## low-density amorphous structure of InGaZnO₄ at 5.24 grams per cubic centimetre, O atom (neighbours Zn at 1.92 Å (which has 4 O), In at 2.16 Å (5 O), In at 2.38 Å (4 O), In at 2.41 Å (6 O); 2.63 Å from the defect) at an O vacancy holding one H (charge 0; as H on metal; the missing O was bonded to 2 In and 2 Zn; nearest metals In at 2.1 Å, Zn at 2.4 Å, In at 2.4 Å, Zn at 2.6 Å and Ga at 4.1 Å)
DFT (r2SCAN) results
remark: a learned potential made the glass; this form is never the stable one in HSE06
s contribution to the local spin moment in the PAW sphere: 0.006 electrons
p-electron spin moment of the atom within its PAW sphere: 0.059 electrons